HfSn3S8 (space group R-3m, #166) by PET-OMAD-S (machine-learned potential) => volume 22.8 Å³/atom
Cs2Ni3P2I2 (space group Fmm2, #42), (100) in-plane biaxial strain of -1% by DFT (PBEsol) => volume 28.1 Å³/atom
ScGa3Al2N6 (space group P3m1, #156), under 4 GPa by HSE03 => calculated smallest direct gap 3.653 eV
Ge2Nb3C3Sn2 (space group R3m, #160) by DFT (LDA) => volume 17.2 Å³/atom
InAlAsSb (space group Pmm2, #25) by DFT (PBE) => lattice constant a 4.357 Å, lattice constant b 4.377 Å, lattice constant c 12.32 Å, density 4.784 g/cm³, mean distance to the nearest neighbour 2.643 Å, shortest distance from As to its first shell of neighbours 2.537 Å
ScNbO4 (space group P-4m2) by DFT (PBE) => hole mass (harmonic mean over directions) 1.404 m_e
ScBN2 (space group P3m1, #156) by GW (G₀W₀@PBE) => calculated band gap 2.94 eV
La3Ti2N3O4 (space group I-4m2, #119) by DFT (PBE) => hole mass (harmonic mean over directions) 0.601 m_e